Computed values

CaAuZnGa2 in Imm2, #44, neutral Au-on-Ga antisite (4-fold site), periodic cell with 25 atoms
functional: DFT (r2SCAN)
DOS near E_F (about ±0.4 eV): 0.376 states/eV per atom

Sr2Rh3Sn in R-3m, #166, substitutional Bi impurity at the Sn site, site fraction 1/4
functional: HSE12s
DOS near E_F (about ±0.4 eV): 0.396 states/eV per atom